{"compound": "Ti3Al", "space_group": "P63/mmc", "method": "r2SCAN, with independent particles", "thin-film extinction coefficient (k) at λ = 193 nm": 1.76, "real part of the film's complex refractive index at 193 nm": 1.62}
{"compound": "Mn6CoRu", "space_group": "Cmmm", "method": "r2SCAN, with independent particles", "thin-film extinction coefficient (k) at λ = 193 nm": 2.04, "real part of the film's complex refractive index at 193 nm": 1.08}
{"compound": "V3MoO6", "space_group": "R3, no. 146", "method": "r2SCAN+U with the gap of HSE06, with independent particles", "thin-film extinction coefficient (k) at λ = 193 nm": 0.69, "real part of the film's complex refractive index at 193 nm": 2.24}
{"compound": "Sr2PdO3", "space_group": "Immm, no. 71", "method": "r2SCAN with the gap of HSE06, with independent particles", "thin-film extinction coefficient (k) at λ = 193 nm": 1.02, "real part of the film's complex refractive index at 193 nm": 2.22, "absorber thickness for OD = 3 at λ = 193 nm [nm]": 102}
{"compound": "UNi8", "space_group": "I4/mmm, no. 139", "method": "r2SCAN, with independent particles", "thin-film extinction coefficient (k) at λ = 193 nm": 2.30, "real part of the film's complex refractive index at 193 nm": 1.34, "absorber thickness for OD = 3 at λ = 193 nm [nm]": 48}
{"compound": "rhombohedral perovskite LaAlO3", "method": "r2SCAN with the gap of HSE06, with independent particles", "thin-film extinction coefficient (k) at λ = 193 nm": 0.22, "real part of the film's complex refractive index at 193 nm": 2.72}
{"compound": "Ba4Sn2Bi5", "space_group": "P2/m", "method": "r2SCAN+rVV10, with independent particles", "thin-film extinction coefficient (k) at λ = 193 nm": 1.76, "real part of the film's complex refractive index at 193 nm": 1.05, "absorber thickness for OD = 3 at λ = 193 nm [nm]": 64}
{"compound": "NiAuGa4", "space_group": "P4/mmm, no. 123", "method": "r2SCAN, with independent particles", "thin-film extinction coefficient (k) at λ = 193 nm": 1.96, "real part of the film's complex refractive index at 193 nm": 1.04, "absorber thickness for OD = 3 at λ = 193 nm [nm]": 57}